Calculated properties

Calculations on Cs3CoFeWN4 (P-1) with r2SCAN meta-GGA yield a volume of 23.9 Å³ per atom.
Calculations on InSbO2F4 (P2/c, monoclinic) with r²SCAN+rVV10 yield a volume of 12.8 Å³ per atom.
With r²SCAN+rVV10, we obtain for CuNi3Te8 (P-3m1, trigonal) a volume of 22.7 Å³ per atom.
With r2SCAN meta-GGA, we obtain for Cu17S8 (P2, monoclinic) a volume of 14.4 Å³ per atom.
With r2SCAN meta-GGA, we obtain for CoMn2V3O8 (R-3m, rhombohedral) a volume of 10.8 Å³ per atom.
Calculations on Ti2TaW2C5 (R-3m, rhombohedral) with r2SCAN meta-GGA yield a volume of 10.7 Å³ per atom.
With r2SCAN meta-GGA, we obtain for W7ReSi4 (C2) a volume of 14.3 Å³ per atom.
With r2SCAN meta-GGA, we obtain for Be2SnSiN4 (Pc, monoclinic) a volume of 9.6 Å³ per atom.